First-principles data

[MACE-MPA-0 (machine-learned potential)] VCr7Fe (Fmm2): polycrystalline transverse sound velocity = 3.935 km/s, elastic-constant Debye temperature T_D = 571.6 K